First-principles data

monoclinic AgTeO3 (P2_1/c, no. 14); r2SCAN meta-GGA; Ag 4d electron count per atom (filled states) 9.9; mean energy of the filled silver 4d states measured from the valence band edge -1.51 eV; Te 5s electron count per atom (filled states) 1.1; mean energy of the filled tellurium 5s states measured from the valence band edge -9.38 eV; Te 5p electron count per atom (filled states) 1.6; mean energy of the filled tellurium 5p states measured from the valence band edge -5.50 eV